Simulation summary

1. the reaction Ti(CH3)2(NH3)Cp2* → Ti(CH3)2Cp2* + NH3* on N/Ti-terminated TiN(100): harmonic transition-state theory on optB88-vdW//rev-vdW-DF2 (remark: the same calculation in rev-vdW-DF2 missed its lab check on barriers) log10 of the forward rate coefficient in s⁻¹ at 200 °C 5.8, log10 of the forward rate coefficient in s⁻¹ at 300 °C 7.0, log10 of the forward rate coefficient in s⁻¹ at 400 °C 7.9, log10 k_b (s⁻¹ per site, unit coverages) at 300 °C 0.5
2. AlN(10-10) surface, no adsorbates or surface termination groups, reaction MeOH → OMe* + H* (dissociative adsorption), 0.93 nm² supercell: r²SCAN+rVV10 QTAIM (Bader) charge of the reacting Al atom at the transition state 2.51 e, QTAIM (Bader) charge of the reacting N atom at the transition state -2.36 e, QTAIM (Bader) charge of the reacting O atom at the transition state -1.31 e, QTAIM (Bader) charge of the reacting H atom at the transition state 0.59 e
3. MoS₂ 6-layer with stacking sequence AbA/BcB/CaC/BcB/CaC/AbA, atomic planes listed from the bottom, A/B/C for anions and a/b/c for cations: r²SCAN+rVV10 (remark: not checked against measurements) ΔV (electrostatic potential averaged over atomic sites, layer 5 − layer 4, counted from the bottom) -55.6 mV, interlayer electron transfer from layer 4 up to layer 5 1.78 ×10¹² cm⁻², ΔV (electrostatic potential averaged over atomic sites, layer 6 − layer 5, counted from the bottom) -62.4 mV, interlayer electron transfer from layer 5 up to layer 6 1.82 ×10¹² cm⁻²
4. HfO₄Zr in P-1, Mnᵢ center, atomically ordered alloy: DFT-r2SCAN (remark: this charge state isn't settled) Q_Bader(Mn), q = +1 0.98 e
5. defect complex of an oxygen vacancy and an added nitrogen atom near the a-SiO₂/a-InGaZnO₄ heterointerface, 1.3 Å into the a-InGaZnO₄ from interface 1: HISS (remark: one site in one model; a metastable level in HSE06; the passivant doesn't stay bonded at the defect; includes a wider rearrangement of the stack; an unsure charge correction; the same calculation in HSE06 missed its lab check) +5/+4 trap level above the valence band edge of amorphous InGaZnO₄ 2.42 eV
6. Ba-substituted polar orthorhombic ZrO₂ with Ba on 6.25% of cation sites and 3.12% of the O sites vacant to compensate it, film orientation (111), biaxial strain 0%, one Zr₃₀Ba₂O₆₂ SQS, switching path: uniform, via Pbcm, oxygen through the cation planes: DFT-PBEsol (remark: not checked against measurements) energy barrier for polarization reversal 114.7 meV per formula unit, energy of the switched state relative to the initial state, with the dopant sites unchanged 0.1 meV per formula unit, half the switched polarization along c 60.3 μC cm⁻²
7. 4H-SiC in P63mc, B on Si's site next to Mg on Si's site, 4H polytype, charge +1, spin 1, on the quasi-cubic site of Si and the quasi-cubic site of Si, about C1 symmetry, nucleus: C with 3 Si at 1.85 to 1.87 Å and 1 Mg at 2.15 Å, with the most spin: r²SCAN on HSE06 geometries Voronoi atomic spin population ρ 0.449 electrons
8. amorphous oxide with a metal composition of In:Ga:Zn = 3:1:2, O atom (neighbours Ga at 1.92 Å (which has 5 O), Zn at 2.07 Å (4 O), In at 2.12 Å (4 O), Zn at 2.25 Å (5 O); 3.31 Å from the defect) at an O vacancy (charge 0; the missing O was bonded to 3 In; nearest metals In at 1.9 Å, In at 1.9 Å, In at 2.3 Å, Zn at 3.5 Å and Zn at 3.5 Å), 1 eV line broadening, absolute energy scale set by the measured peak of ZnO: r²SCAN with half a core hole (remark: such values missed their lab check; a learned potential made the glass) O K-edge absorption onset at a cross section of 0.25 Mb 531.06 eV, intensity-weighted mean energy of the O K-edge absorption (528–548 eV) 538.39 eV, X-ray absorption peak energy E_p (O K edge, 1st of 4 peaks) 531.6 eV, O K-edge NEXAFS peak energy (2nd peak out of 4) 535.2 eV, position of the 3rd of 4 oxygen K-edge X-ray absorption peaks 539.7 eV, E_peak (O K-edge XAS, peak 4 of 4) 546.4 eV